Li8SrAl4 in I4/mmm, (310) surface by r2SCAN -> surface energy 0.80 J/m^2
Mg5Pd6Ag4Si16(211) slab in #216 by r2SCAN -> surface energy 0.97 J/m^2
V2B(211) slab in #87 by r2SCAN -> surface energy 3.40 J/m^2
MnSiO3(11-1) slab in #15 by r2SCAN+U -> surface energy 1.14 J/m^2
Nb3Mo3SnGe(10-10) slab in #146 by r2SCAN -> surface energy 2.41 J/m^2
AuSi(001) slab in #63 by r2SCAN -> surface energy 0.92 J/m^2
ordered Mg0.25Cd0.75Te(100) slab in #215 by r2SCAN+rVV10 -> surface energy 0.45 J/m^2
NaCl-type SnAs(210) slab by r2SCAN -> surface energy 0.51 J/m^2